Simulation summary

[PET-MAD-S 1.6 (machine-learned potential)] MgZrIrAl (space group F-43m, no. 216): longitudinal sound velocity vl (polycrystalline) = 5.056 km/s, polycrystalline shear wave velocity = 2.677 km/s, Debye temperature from elastic constants = 348.0 K